HSE06 on r2SCAN+rVV10 geometries gives an unsupported 3-cation-layer (111) slab cleaved from ferroelectric o-HfO2 (Pca21) (polarized along c, with OH⁻ and H⁺ bound to the positive and negative surfaces respectively, each at a coverage of 1 per 45 Å²) (remark: not checked against measurements; sensitive to the arrangement of H; the k-mesh can miss a band edge) an electron affinity of the P+ face measured from the bulk EC of 1.62 eV and an electron affinity χ of the negatively poled surface, referenced to the bulk conduction band minimum of 1.20 eV.